We ran HSE on Sr₄In₂N in I4₁/amd, tetragonal (r²SCAN geometry) and found that its a-axis ρ₀λ figure of merit in the constant-mean-free-path approximation is 30.7 ×10⁻¹⁶ Ω m², its ρλ along the c axis at constant λ is 159 ×10⁻¹⁶ Ω m² and its resistivity scaling figure of merit ρλ (constant-λ approximation, from orientation-averaged σ) is 42.0 ×10⁻¹⁶ Ω m².